Computed values

* K2Li2HfS4 (space group C2/m, monoclinic): SCAN calculated energy band gap 1.8 eV
* LuNi2 Laves phase (space group Fd-3m): r²SCAN+rVV10 calculated energy band gap 0.0 eV
* CoPt5Zn4 (space group P4/mmm, tetragonal): r²SCAN calculated energy band gap 0.0 eV
* Ti3NiS6 (space group R-3), +1.6% biaxial strain in the (0001) plane, other dimensions held: r²SCAN calculated energy band gap 0.0 eV [observed: unstrained Ni0.3333TiS2 (alloy): band gap = 0 eV (a metal, no gap)]
* Hf5Se4 (space group I4/m, tetragonal): optB88-vdW calculated energy band gap 0.0 eV
* SrMnNiSi2 (space group C2, monoclinic): HSE calculated energy band gap 0.0 eV
* L12 Fe3Al: HSE03 calculated energy band gap 0.0 eV [observed: Fe3Al (Fm-3m): band gap = 0 eV (metallic, no gap)]
* Sc2GeO4 (space group R-3m, rhombohedral), at 6 GPa: r²SCAN calculated energy band gap 2.4 eV
* Mg2Ga2S5 (space group P-3m1), -2% biaxial strain in the (0001) plane: sX-LDA calculated energy band gap 2.3 eV
* GaSH (space group Amm2, orthorhombic), using the GaSF cell parameters: HSEsol calculated energy band gap 2.9 eV
* Sr4PdCuZn2 (space group P-6m2, hexagonal), using the Ba4PdCuZn2 cell parameters: rVV10 calculated energy band gap 0.0 eV
* Hf2FeGe (space group Cmcm): HSE calculated energy band gap 0.0 eV
* LiCu2TaSeS3 (space group Cm, monoclinic): HSE calculated energy band gap 2.8 eV
* YAu2Al2 (space group I4/mmm): HSE calculated energy band gap 0.0 eV
* SrRuCoO6 (space group P-31m, trigonal): GGA-PBEsol calculated energy band gap 0.0 eV
* BaIrO2 (space group Cmcm, orthorhombic): MGGAC calculated energy band gap 0.0 eV
* CaLuSeS (space group P4mm): HSE calculated energy band gap 0.0 eV
* ReTe2 (space group P63/mmc, hexagonal): GGA-PBEsol calculated energy band gap 0.0 eV
* In5N4Sb (space group R3m, rhombohedral): r²SCAN calculated energy band gap 0.0 eV
* Mg4Pt2PdCu (space group R-3m, rhombohedral): HISS calculated energy band gap 0.0 eV
* PuRh2Si2 (space group I4/mmm, tetragonal), +3% biaxial strain in (100), no Poisson relaxation: HSE (remark: not the ground state) calculated energy band gap 0.0 eV
* C8H7IO2Ru (space group P-1, triclinic): GW (G0W0@r²SCAN) calculated energy band gap 4.7 eV
* C3ClN (space group P21/m, monoclinic), at 4.5 GPa: HSE06+D3 calculated energy band gap 4.3 eV
* SiF4 (space group C2/c, monoclinic), (001)-plane biaxial strain: +1%: DD-r²SCANH calculated energy band gap 15.5 eV